r2SCAN+rVV10 predicts that Si(100) with a Cs2PtC2(10-10) overlayer has a work per unit area to separate the interface into two free surfaces of 0.785 J/m², a shortest film–substrate distance of 2.40 angstrom and an interfacial dipole shift of -3.78 eV.